Computed values

crystal & space group & functional & K$_{0}$ [GPa] & measured \\
\hline
Ga$_{2}$SnGeSe$_{2}$ & R3m & r2SCAN+rVV10 & 35 & - \\
Rh & - & DFT (PBEsol) & 297 & bulk modulus 270.4 GPa (300 K) \\